Computed values

crystal, space group, theory, net spin moment [μB per atom]
Ga3Al2SiSb4, P1, DFT-r2SCAN, 0.00